DFT results

* TaPt2 (Pnma), (013) surface: DFT (r2SCAN) γ_surf 1.99 J/m2
* InGa3O6 (P-1): DFT (r2SCAN) hole self-trapping energy 0.59 eV, depth of the in-gap state of the self-trapped hole 1.66 eV